We ran DFT (r2SCAN) on Ba₃Lu₄O₉ (space group R32) and found that its shear elastic modulus is 58 GPa and its tensile modulus is 150 GPa.
We ran DFT (r2SCAN) on HfNb₂C₃ (space group P3̄m1) and found that its crystal density is 9.52 g/cm^3, its decomposition energy (negative if stable) is -3 meV/atom, its cohesive energy is 7.82 eV per atom and its density of states at the Fermi energy is 0.26 per eV per atom.